DFT results

Mo(110) (clean) vs. a-HfO2 (6.7 OH nm⁻²), initial uptake of trimethylindium with no inhibitor, gas-phase precursor at a pressure of 10 Pa; transition-state theory on optB88-vdW//r2SCAN+rVV10 (no better than guessing on published processes) (remark: r2SCAN+rVV10 missed its lab check on sticking probabilities; first steps on ideal surfaces, not a film's selectivity; one patch of a glass that a learned potential made; this approach missed its lab check on selectivity; uptake on Mo(110) may be too high); log10 of the relative uptake rate on Mo(110) versus HfO2 at 150 °C: 0.0; log10 of the relative uptake rate on Mo(110) versus HfO2 at 250 °C: 0.0; log10 of the relative uptake rate on Mo(110) versus HfO2 at 350 °C: 0.2